First-principles data

Compound; System; Functional; Remark; C_Q(¹⁷O) [MHz]; Asymmetry parameter of the nuclear quadrupole interaction
a-InGaZnO4 (cooling rate 270 K/ps); "O atom (bonded to 2 Ga and 1 Zn; 2.74 Å from the defect) at an O vacancy holding one H (charge -1; as H on metal; the missing O was bonded to 1 In, 1 Ga and 1 Zn; nearest metals Zn at 1.5 Å, Ga at 2.0 Å, In at 2.8 Å, In at 3.2 Å and Ga at 3.3 Å)"; r²SCAN; "such values missed their lab check; a learned potential made the glass; it may ionize in a larger cell; metals trap two of the electrons, and in HSE06 such forms are almost never as stable as charge +1"; 5.92; 0.66